Computed values

pair of neutral Ne and Pt atoms in vacuum, ΔE = E_pair − ΣE_atom, lowest electronic state identified; scalar-relativistic Hartree-Fock (remark: not checked against measurements; lacks spin-orbit coupling, which matters here); interaction energy (1.5 Å apart) 9.022 eV; interaction energy (1.6 Å apart) 6.095 eV; interaction energy (1.8 Å apart) 2.962 eV; interaction energy (2 Å apart) 1.419 eV; interaction energy (2.2 Å apart) 0.738 eV; interaction energy (2.4 Å apart) 0.411 eV
pair of neutral Cr and Hg atoms in vacuum, ΔE = E_pair − ΣE_atom, lowest electronic state identified; scalar-relativistic ωB97M-V (remark: not checked against measurements); interaction energy (1.3 Å apart) 51.56 eV; interaction energy (1.4 Å apart) 35.04 eV; interaction energy (1.5 Å apart) 24.02 eV; interaction energy (1.6 Å apart) 16.38 eV; interaction energy (1.8 Å apart) 7.414 eV; interaction energy (2 Å apart) 3.159 eV
pair of neutral P and Kr atoms in vacuum, ΔE = E_pair − ΣE_atom, lowest electronic state identified; scalar-relativistic LDA (remark: not checked against measurements); interaction energy (3 Å apart) 0.031 eV; interaction energy (3.25 Å apart) -0.041 eV; interaction energy (3.5 Å apart) -0.057 eV
pair of neutral Mg and Te atoms in vacuum, ΔE = E_pair − ΣE_atom, lowest electronic state identified; scalar-relativistic Hartree-Fock (remark: not checked against measurements); interaction energy (1.2 Å apart) 48.79 eV; interaction energy (1.3 Å apart) 33.99 eV; interaction energy (1.4 Å apart) 24.00 eV; interaction energy (1.5 Å apart) 16.94 eV; interaction energy (1.6 Å apart) 11.81 eV; interaction energy (1.8 Å apart) 5.263 eV
pair of neutral H and Mo atoms in vacuum, ΔE = E_pair − ΣE_atom, lowest electronic state identified; scalar-relativistic ωB97M-V (remark: not checked against measurements); interaction energy (1.2 Å apart) 0.924 eV; interaction energy (1.3 Å apart) -0.592 eV; interaction energy (1.4 Å apart) -1.539 eV
an isolated pair of neutral Cr and Sn atoms, lowest electronic state found, relative to the separate atoms; scalar-relativistic CCSD(T) (remark: not checked against measurements); interaction energy (0.7 Å apart) 606.1 eV; interaction energy (0.8 Å apart) 370.9 eV; interaction energy (0.9 Å apart) 240.1 eV; interaction energy (1 Å apart) 160.4 eV; interaction energy (1.1 Å apart) 106.9 eV; interaction energy (1.2 Å apart) 71.16 eV
pair of neutral F and Y atoms in vacuum, ΔE = E_pair − ΣE_atom, lowest electronic state identified; scalar-relativistic Hartree-Fock (remark: not checked against measurements); interaction energy (0.15 Å apart) 11531.1 eV; interaction energy (0.2 Å apart) 6783.5 eV; interaction energy (0.25 Å apart) 4287.0 eV; interaction energy (0.3 Å apart) 2812.7 eV; interaction energy (0.35 Å apart) 1914.1 eV; interaction energy (0.4 Å apart) 1350.3 eV
pair of neutral Al and As atoms in vacuum, ΔE = E_pair − ΣE_atom, lowest electronic state identified; scalar-relativistic ωB97M-V (remark: not checked against measurements); interaction energy (1.8 Å apart) 0.552 eV; interaction energy (2 Å apart) -1.229 eV; interaction energy (2.2 Å apart) -1.927 eV
pair of neutral C and La atoms in vacuum, ΔE = E_pair − ΣE_atom, lowest electronic state identified; scalar-relativistic LDA (remark: not checked against measurements); interaction energy (1 Å apart) 52.64 eV; interaction energy (1.1 Å apart) 29.84 eV; interaction energy (1.2 Å apart) 15.28 eV; interaction energy (1.3 Å apart) 6.197 eV; interaction energy (1.4 Å apart) 0.654 eV; interaction energy (1.5 Å apart) -2.692 eV
pair of neutral V and Sr atoms in vacuum, ΔE = E_pair − ΣE_atom, lowest electronic state identified; scalar-relativistic Hartree-Fock (remark: not checked against measurements); interaction energy (0.6 Å apart) 863.5 eV; interaction energy (0.7 Å apart) 523.2 eV; interaction energy (0.8 Å apart) 322.4 eV; interaction energy (0.9 Å apart) 202.6 eV; interaction energy (1 Å apart) 131.5 eV; interaction energy (1.1 Å apart) 87.17 eV
pair of neutral Na and Ta atoms in vacuum, ΔE = E_pair − ΣE_atom, lowest electronic state identified; scalar-relativistic Hartree-Fock (remark: not checked against measurements; lacks spin-orbit coupling, which matters here); interaction energy (0.9 Å apart) 143.9 eV; interaction energy (1 Å apart) 96.57 eV; interaction energy (1.1 Å apart) 65.49 eV; interaction energy (1.2 Å apart) 43.69 eV; interaction energy (1.3 Å apart) 29.23 eV; interaction energy (1.4 Å apart) 19.81 eV
an isolated pair of neutral K and Pb atoms, lowest electronic state found, relative to the separate atoms; scalar-relativistic Hartree-Fock (remark: not checked against measurements; lacks spin-orbit coupling, which matters here); interaction energy (1 Å apart) 194.5 eV; interaction energy (1.1 Å apart) 133.1 eV; interaction energy (1.2 Å apart) 92.66 eV; interaction energy (1.3 Å apart) 65.27 eV; interaction energy (1.4 Å apart) 46.34 eV; interaction energy (1.5 Å apart) 33.13 eV
pair of neutral Be and K atoms in vacuum, ΔE = E_pair − ΣE_atom, lowest electronic state identified; scalar-relativistic PBE0 (remark: not checked against measurements); interaction energy (0.3 Å apart) 834.5 eV; interaction energy (0.35 Å apart) 583.7 eV; interaction energy (0.4 Å apart) 420.4 eV; interaction energy (0.45 Å apart) 312.2 eV; interaction energy (0.5 Å apart) 239.0 eV; interaction energy (0.6 Å apart) 151.6 eV
pair of neutral Mg and Al atoms in vacuum, ΔE = E_pair − ΣE_atom, lowest electronic state identified; scalar-relativistic PBE0 (remark: not checked against measurements); interaction energy (0.1 Å apart) 11596.9 eV; interaction energy (0.125 Å apart) 8144.7 eV; interaction energy (0.15 Å apart) 6018.4 eV; interaction energy (0.2 Å apart) 3578.6 eV; interaction energy (0.25 Å apart) 2262.4 eV; interaction energy (0.3 Å apart) 1499.1 eV
pair of neutral Fe and Pb atoms in vacuum, ΔE = E_pair − ΣE_atom, lowest electronic state identified; scalar-relativistic MP2 (remark: not checked against measurements; lacks spin-orbit coupling, which matters here; less sure, as one determinant describes the pair poorly); interaction energy (1 Å apart) 190.6 eV; interaction energy (1.3 Å apart) 53.38 eV; interaction energy (1.4 Å apart) 34.30 eV; interaction energy (1.5 Å apart) 22.90 eV; interaction energy (1.6 Å apart) 14.44 eV
an isolated pair of neutral Br and Mo atoms, lowest electronic state found, relative to the separate atoms; scalar-relativistic PBE0 (remark: not checked against measurements); interaction energy (2.2 Å apart) -2.881 eV
an isolated pair of neutral Ar and V atoms, lowest electronic state found, relative to the separate atoms; scalar-relativistic LDA (remark: not checked against measurements); interaction energy (1.8 Å apart) 2.358 eV; interaction energy (2 Å apart) 0.665 eV; interaction energy (2.2 Å apart) 0.046 eV; interaction energy (2.4 Å apart) -0.131 eV; interaction energy (2.6 Å apart) -0.152 eV; interaction energy (2.8 Å apart) -0.134 eV
pair of neutral Ir and Pb atoms in vacuum, ΔE = E_pair − ΣE_atom, lowest electronic state identified; scalar-relativistic CCSD(T) (remark: not checked against measurements; lacks spin-orbit coupling, which matters here); interaction energy (1.2 Å apart) 156.7 eV; interaction energy (1.3 Å apart) 101.7 eV; interaction energy (1.4 Å apart) 65.79 eV; interaction energy (1.5 Å apart) 41.50 eV; interaction energy (1.6 Å apart) 25.55 eV; interaction energy (1.8 Å apart) 8.199 eV
an isolated pair of neutral Au and Pb atoms, lowest electronic state found, relative to the separate atoms; scalar-relativistic ωB97M-V (remark: not checked against measurements; lacks spin-orbit coupling, which matters here); interaction energy (2 Å apart) 2.498 eV; interaction energy (2.2 Å apart) -0.801 eV; interaction energy (2.4 Å apart) -2.015 eV
pair of neutral Kr and Ru atoms in vacuum, ΔE = E_pair − ΣE_atom, lowest electronic state identified; scalar-relativistic ωB97M-V (remark: not checked against measurements); interaction energy (1.4 Å apart) 33.32 eV; interaction energy (1.5 Å apart) 22.08 eV; interaction energy (1.6 Å apart) 14.61 eV; interaction energy (1.8 Å apart) 6.121 eV; interaction energy (2 Å apart) 2.496 eV; interaction energy (2.2 Å apart) 1.052 eV
an isolated pair of neutral Y and Ta atoms, lowest electronic state found, relative to the separate atoms; scalar-relativistic CCSD(T) (remark: not checked against measurements; lacks spin-orbit coupling, which matters here); interaction energy (1.1 Å apart) 140.0 eV; interaction energy (1.2 Å apart) 89.42 eV; interaction energy (1.3 Å apart) 57.46 eV; interaction energy (1.4 Å apart) 36.22 eV; interaction energy (1.5 Å apart) 22.21 eV; interaction energy (1.6 Å apart) 13.11 eV
pair of neutral Cd and Lu atoms in vacuum, ΔE = E_pair − ΣE_atom, lowest electronic state identified; scalar-relativistic r²SCAN (remark: not checked against measurements); interaction energy (0.9 Å apart) 396.4 eV; interaction energy (1 Å apart) 245.2 eV; interaction energy (1.1 Å apart) 156.6 eV; interaction energy (1.2 Å apart) 102.4 eV; interaction energy (1.3 Å apart) 67.86 eV; interaction energy (1.4 Å apart) 45.41 eV
pair of neutral F and Sn atoms in vacuum, ΔE = E_pair − ΣE_atom, lowest electronic state identified; scalar-relativistic PBE0 (remark: not checked against measurements); interaction energy (0.2 Å apart) 8312.0 eV; interaction energy (0.25 Å apart) 5117.4 eV; interaction energy (0.3 Å apart) 3359.3 eV; interaction energy (0.35 Å apart) 2334.4 eV; interaction energy (0.4 Å apart) 1682.8 eV; interaction energy (0.45 Å apart) 1226.1 eV
pair of neutral Li and Ni atoms in vacuum, ΔE = E_pair − ΣE_atom, lowest electronic state identified; scalar-relativistic Hartree-Fock (remark: not checked against measurements); interaction energy (1.3 Å apart) 6.543 eV; interaction energy (1.4 Å apart) 5.039 eV; interaction energy (1.5 Å apart) 3.970 eV; interaction energy (1.6 Å apart) 3.188 eV; interaction energy (1.8 Å apart) 2.179 eV
an isolated pair of neutral Ca and Rh atoms, lowest electronic state found, relative to the separate atoms; scalar-relativistic CCSD(T) (remark: not checked against measurements); interaction energy (1.3 Å apart) 24.53 eV; interaction energy (1.4 Å apart) 13.88 eV; interaction energy (1.5 Å apart) 7.243 eV; interaction energy (1.6 Å apart) 3.244 eV
pair of neutral Fe and Re atoms in vacuum, ΔE = E_pair − ΣE_atom, lowest electronic state identified; scalar-relativistic MP2 (remark: not checked against measurements; lacks spin-orbit coupling, which matters here; far from CCSD(T), as second order isn't enough); interaction energy (1.3 Å apart) 20.35 eV; interaction energy (1.4 Å apart) 8.584 eV; interaction energy (1.5 Å apart) 1.968 eV
pair of neutral Na and Se atoms in vacuum, ΔE = E_pair − ΣE_atom, lowest electronic state identified; scalar-relativistic r²SCAN (remark: not checked against measurements); interaction energy (0.2 Å apart) 7180.5 eV; interaction energy (0.25 Å apart) 4543.8 eV; interaction energy (0.3 Å apart) 2978.9 eV; interaction energy (0.35 Å apart) 2021.8 eV; interaction energy (0.4 Å apart) 1416.7 eV; interaction energy (0.45 Å apart) 1024.5 eV
an isolated pair of neutral Al and Sn atoms, lowest electronic state found, relative to the separate atoms; scalar-relativistic Hartree-Fock (remark: not checked against measurements; the basis may hold a barely bound electron too tightly); interaction energy (0.4 Å apart) 2322.9 eV
an isolated pair of neutral C and Pt atoms, lowest electronic state found, relative to the separate atoms; scalar-relativistic MP2 (remark: not checked against measurements; lacks spin-orbit coupling, which matters here); interaction energy (0.8 Å apart) 125.4 eV; interaction energy (0.9 Å apart) 68.86 eV; interaction energy (1 Å apart) 36.39 eV; interaction energy (1.1 Å apart) 17.22 eV; interaction energy (1.2 Å apart) 5.672 eV; interaction energy (1.3 Å apart) -1.262 eV
pair of neutral Kr and Ir atoms in vacuum, ΔE = E_pair − ΣE_atom, lowest electronic state identified; scalar-relativistic MP2 (remark: not checked against measurements); interaction energy (0.5 Å apart) 3257.8 eV; interaction energy (0.6 Å apart) 1714.5 eV; interaction energy (0.7 Å apart) 979.1 eV; interaction energy (0.8 Å apart) 590.9 eV; interaction energy (0.9 Å apart) 364.6 eV; interaction energy (1 Å apart) 227.4 eV
pair of neutral Kr and Tc atoms in vacuum, ΔE = E_pair − ΣE_atom, lowest electronic state identified; scalar-relativistic CCSD(T) (remark: not checked against measurements); interaction energy (3 Å apart) 0.282 eV
an isolated pair of neutral Li and O atoms, lowest electronic state found, relative to the separate atoms; scalar-relativistic ωB97M-V (remark: not checked against measurements); interaction energy (0.05 Å apart) 5099.2 eV; interaction energy (0.07 Å apart) 3284.5 eV; interaction energy (0.1 Å apart) 1996.7 eV; interaction energy (0.125 Å apart) 1427.9 eV; interaction energy (0.15 Å apart) 1063.3 eV; interaction energy (0.2 Å apart) 631.8 eV